Computed values

DFT-HSE06 predicts that In on Nb's site in ferroelectric LiNbO3 (space group R3c) (with the pure elements as reservoirs) (remark: a hybrid suits this metal reservoir poorly; not checked against measurements) has a defect formation energy ΔHD,q (q = -2, EF = EV) of 11.42 eV. r2SCAN with HSE06 band edges gives Re on La's site in hexagonal La2O3 (space group P-3m1) (in the growth that favours it most, with chemical potentials relative to the elements of 0 eV for Re and -4.58 eV for La) (remark: not checked against measurements) a defect formation energy ΔHD,q (q = +4, EF = EV) of -7.19 eV, a defect formation energy ΔHD,q (q = +3, EF = EV) of -5.42 eV, a defect formation energy ΔHD,q (q = +2, EF = EV) of -3.03 eV, a defect formation energy ΔHD,q (q = +1, EF = EV) of 0.37 eV, a defect formation energy ΔHD,q (q = 0, EF = EV) of 3.23 eV and a defect formation energy ΔHD,q (q = -1, EF = EV) of 6.56 eV.